Q: What does DFT-r2SCAN give for InLuN₂ in P3m1?
A: The cell volume per atom is 14.6 A^3/atom.

Task: estimate the DFT-r2SCAN result for AlRu₄Ge₃ in P4/mmm.
Answer: r2SCAN electron-phonon resistivity at 300 K in the lowest-resistivity direction, including any SOC correction 7.30 μΩ cm